First-principles data

When gaseous P(NHMe)3 (name: tris(methylamino)phosphine) is calculated with ωB97X-D3(BJ), the Hirshfeld charge on the P atom is 0.19 e, the least positive Hirshfeld charge on one methylamido ligand is -0.07 e and the most positive Hirshfeld charge on one methylamido ligand is -0.05 e.
We ran ωB97X-D3(BJ) on gaseous P(NEt2)2(OH)⁺ (doublet, cation of: bis(diethylamino)(hydroxy)phosphine) and found that its Hirshfeld charge on the P atom is 0.45 e, its least positive Hirshfeld charge on one diethylamido ligand is 0.21 e, its most positive Hirshfeld charge on one diethylamido ligand is 0.31 e, its Hirshfeld charge on the hydroxo ligand is 0.02 e, its Hirshfeld spin population on the P atom is 0.47 and its lowest Hirshfeld spin population on one diethylamido ligand is 0.11.